[NEVPT2] Ag2 Cd1 Ge1 S4 (space group No. 7): energy of Co²⁺'s ⁴T1(F) band = 0.8 eV, energy of Co²⁺'s ⁴T1(P) band = 2.35 eV